DFT results

Task: estimate the HSE result for ordered SnSbO2I0.5Cl0.5 in Amm2, #38.
Answer: mass per unit volume 5.695 g cm⁻³, mean nearest-neighbour distance 2.394 Å, lattice parameter a 5.448 Å, cell length b 5.582 Å, lattice constant c 13.56 Å and mean Sn–neighbor distance (4 nearest neighbors) 2.434 Å